Simulation summary

## SiO2 on Si(111), Si dangling bond (backed by three Si, a centre of the Pb family) near the interface, 0.9 Å into the Si from interface 2
DFT (r2SCAN) results
remark: one site in one model; one charge is only metastable; the same calculation in HSE06 failed its lab check
transition level above valence band of Si (+1/0): -0.16 eV